First-principles data

r2SCAN predicts that SrAu₂Si₂ (strontium gold silicide) (I4/mmm) has a mean imaginary part of the interband dielectric function from 800 to 2500 nm of 17.